Calculated properties

Crystal & Symmetry & System & Method & Result \\
\hline
AuCuSn$_{2}$ & Imm2 & - & DFT-PBEsol & volume 20 Å³ per atom \\
CoTa2O6 & P42/mnm & (001) surface, 4.5 Å film & DFT (r2SCAN) & electron affinity 6.9 eV \\